Computed values

When C22H18B2 (P2_1/c) (at 2 gigapascals) is calculated with r²SCAN+D4, the harmonic mean of the directional hole effective masses is 2.510 m0.
When Zr3NbCN3 (Amm2) is calculated with PET-OMat-S (machine-learned potential), the mean atomic volume is 12.1 Å³/atom.
We ran PBEsol on Pt3Ni4 (Immm) (spins ferromagnetic) and found that its magnetization M is 0.51 μB/atom.
We ran PBEsol on Fe3CoPtNi7 (Pmmm) ((001) in-plane biaxial strain of +0.5%) and found that its lattice parameter a is 3.547 Å, its lattice constant b is 3.590 Å, its lattice parameter c is 10.47 Å, its mass density is 10.36 g cm⁻³, its mean nearest-neighbour distance is 2.468 Å and its shortest Fe–neighbor distance in the first coordination shell is 2.454 Å.